DFT results

When substitutional F at the Σ5(310)[001] symmetric tilt grain boundary in fcc Cu (1 F atom per 0.20 nm² of GB, loaded normal to the GB at 0 K, lateral dimensions fixed, 40-site bicrystal, minimum width 3.6 Å, GB spacing 12 Å, strain relative to the clean bicrystal length, tension positive) is calculated with GGA-PBEsol (remark: not fully relaxed), the tensile stress at 12.75% strain is 9.2 GPa, the tensile stress at 13.5% strain is 9.0 GPa, the tensile stress at 15% strain is 9.0 GPa, the tensile stress at 18% strain is 9.2 GPa and the tensile stress at 21% strain is 9.5 GPa.
We ran RPBE on the Σ3 (111)[1-10] symmetric tilt grain boundary in fluorite NiSi2 (uniaxial strain along the GB normal at 0 K with no lateral strain, 30-site bicrystal supercell, shortest dimension 3.8 Å, 16 Å between GBs, E_cut = 450 eV, zero strain at the clean bicrystal length, positive in tension) (remark: not fully relaxed) and found that its tensile stress at 9% strain is 6.0 GPa.
When the Σ3 (111)[1-10] symmetric tilt grain boundary in fluorite CoSi2 (uniaxial strain along the GB normal at 0 K with no lateral strain, 30-site bicrystal supercell, shortest dimension 3.8 Å, 15 Å between GBs, E_cut = 450 eV, zero strain at the clean bicrystal length, positive in tension) is calculated with r2SCAN meta-GGA (remark: a lower structure of the boundary may exist; the cell has a further fault beside this boundary), the tensile stress at 0% strain is 0.1 GPa, the tensile stress at 3% strain is 10.0 GPa, the tensile stress at 6% strain is 18.0 GPa, the tensile stress at 9% strain is 24.0 GPa, the tensile stress at 12% strain is 27.8 GPa and the tensile stress at 13.5% strain is 28.7 GPa.
When a perfect crystal of L12 Al3Sc (stretched perpendicular to the (210) plane at 0 K, zero lateral and shear strain, smallest unit cell, which cannot slip, positive values tensile) is calculated with RPBE, the tensile stress at 33.75% strain is 14.5 GPa, the tensile stress at 34.5% strain is 14.5 GPa, the tensile stress at 36% strain is 14.3 GPa, the tensile stress at 39% strain is 13.8 GPa and the tensile stress at 42% strain is 13.3 GPa.